First-principles data

Compound, Space group, System, Theory, Remark, Result
InGaZnO4 (R3m) containing 3.1×10²¹ cm⁻³ of Si_Zn defects (25% of Zn sites), -, "crystal with Ga and Zn in separate layers, periodic array of neutral dopants, at the undoped r2SCAN lattice, no spin-orbit coupling", HSE06 on r2SCAN geometries, not checked against measurements, "height of the Fermi level above the conduction band bottom for rigid-band doping of the pure crystal to the same free-electron density 2.748 eV; DOS at the Fermi level in the rigid-band approximation (undoped host, same electron density) 5.3e+21 per eV per cm³"
gallium arsenide, "F-43m, cubic", "in compression along [111], other stresses relaxed", RPBE, -, true compressive stress at 0.8% compression 0.92 GPa; true compressive stress at 2% compression 2.34 GPa; true compressive stress at 4% compression 4.72 GPa; true compressive stress at 6% compression 7.20 GPa; true compressive stress at 8% compression 9.64 GPa; true compressive stress at 10% compression 11.9 GPa
"beta-Si3N4 (0001) surface, 6.0 NH2/nm² + 6.0 NH/nm²", -, "reaction N-Ti(NMe2)3* + NH3 → N-Ti(NH2)(NMe2)2* + HNMe2 (co-reactant's ligand exchange; following N-H* + Ti(NMe2)4 → N-Ti(NMe2)3* + HNMe2; the grafted Ti is bonded to one NH of the surface), 1.50 nm² cell", r2SCAN+rVV10, this method missed its lab check on barriers; includes a rearrangement after desorption, overall energy barrier including desorption (largest rise from any state to a later one) 0.85 eV
"Si-substituted InP (F-43m, 1.56% Si occupancy on the In site, 3.1×10²⁰ cm⁻³)", -, "periodic array of neutral dopants, at the undoped r2SCAN+rVV10 lattice, no spin-orbit coupling", LAK on r2SCAN geometries, the same calculation in HSE06 missed its lab check; the Fermi level is uncertain; the sampled k-points may miss some valleys, E_F relative to the VB edge 2.300 eV; optical band gap widening 0.782 eV
melt-quenched amorphous InGaZnO4 (quench rate 270 K/ps), -, metal with a share of the trapped electrons at an O vacancy holding one H (charge -1; with two electrons trapped on metals), r2SCAN, such values missed their lab check; a learned potential made the glass; most sites may ionize in a larger cell; some sites include a lasting rearrangement of the glass; most sites are probably less stable than at charge +1, "average magnitude of C_Q(⁷¹Ga) over 4 such Ga sites 19.2 MHz; ⁷¹Ga QCC magnitude (C_Q), min. of 4 sites where the metal is Ga 17.4 MHz; max abs(C_Q) of ⁷¹Ga for 4 sites with Ga as that atom 23.0 MHz; ⁷¹Ga NMR C_Q magnitude spread (1σ, 4 sites where that atom is Ga) 2.6 MHz"
F on O's site in amorphous In-Ga-Zn oxide (In:Ga:Zn = 1:1:2), -, "at an O site originally bonded to Zn at 1.93 Å, Zn at 2.01 Å, In at 2.08 Å, Zn at 2.11 Å", HISS, a learned potential made the glass; not checked against measurements; one site in one model, trap depth E_c − E_t (+/-) -0.04 eV
(111) face of TiN with NH filling all positions of the missing next nitrogen layer, -, "Cl atom (in ClMoO2; bonded to Mo; accepting 2 H bonds from N) of the adsorbed product of the step N-H* + MoO2Cl2 → N-MoO2Cl* + HCl, coverage 1.08 per nm²", r2SCAN+rVV10, an idealized termination; the product may have lower forms, bond length d(Cl-Mo) 2.31 Å; length of the shortest hydrogen bond accepted from N (H to acceptor) 2.53 Å; height h above the top non-H atom of the adsorbate-free slab 3.0 Å
HZO, "Cmmm, orthorhombic", Y dopant on a Hf site, r2SCAN with HSE06 band edges, a further charge may be stable; this method missed its lab check, upper limit of the stable charge-state range 0.00 e; q_min (lowest stable charge state) -1 e
"Ti-site co-substituted SrTiO3 perovskite (1 Ga + 1 Nb, 8-f.u. cell)", -, "lowest arrangement found, stress-free, space group P1", r2SCAN+rVV10, not checked against measurements, mean distance between strontium and its coordinating neighbours 2.734 Å; minimum Sr bond distance d_min 2.618 Å; Sr-site ECoN 11.3; maximum Sr displacement from the ideal position 0.09 Å; mean distance between titanium and its coordinating neighbours 1.951 Å; minimum Ti bond distance d_min 1.882 Å
interstitial molybdenum atom inside an isolated MoS2 monolayer (2H polytype) with both in-plane lattice constants expanded by 2%, -, -, rev-vdW-DF2, such values missed their lab check, trap level E_t − E_v (+/0) 0.08 eV; donor ionization energy (+/0) 1.23 eV; (+1/0) charge transition level relative to the vacuum level -5.98 eV; acceptor ionization energy (0/-) 1.69 eV; trap depth E_c − E_t (0/-) -0.38 eV; (0/-1) charge transition level relative to the vacuum level -4.37 eV
"Mo(110), with half a layer of O in threefold hollows (2×1)", -, "O atom (in C5MoO5; bonded to C; 3.4 Å above the adsorbate-free surface's top heavy atom) of reacted Mo(CO)6 (split into C5MoO5 (on Mo and O) and CO (on Mo)), coverage 0.89 per nm²", r2SCAN ΔSCF on r2SCAN+rVV10 geometries, "its lab check passed, but had no case like this; other products may be lower", BE(O 1s) relative to the Fermi edge with single-line experimental calibration 532.59 eV
Si dangling bond bonded to two O atoms and one Si atom near the interface between SiO2 and Si(110), -, "1.4 Å into the amorphous SiO2 from interface 1, total charge 0, reaction: Si• + NH3 → Si-NH2 + H", r2SCAN+rVV10, "one path at one site in one model; the released atom ends up bonded, not free; an end point may not be fully relaxed; the path dips below its end; not checked against measurements", E_FS − E_IS -0.49 eV